Calculated properties

crystal	space group	theory	result
ordered Hf0.25Zr0.75O2	Cm, No. 8	DFT-PBEsol	formation energy -3.46 eV/atom
Ir2GeSi2	I4/mmm, No. 139	DFT-PBE	theoretical band gap 0.00 eV